r²SCAN predicts that Y3Pd5Ag [P63/mcm] has an absorption cross section per unit volume of a small sphere in water from 400 to 700 nm of 22 μm²/μm³ and an absorption cross section per unit volume of a small sphere in water from 700 to 1350 nm of 7.3 μm²/μm³.
r²SCAN gives La5Sn3I [P63/mcm] an absorption cross section per unit volume of a small sphere in water from 400 to 700 nm of 16 μm²/μm³ and an absorption cross section per unit volume of a small sphere in water from 700 to 1350 nm of 5.8 μm²/μm³.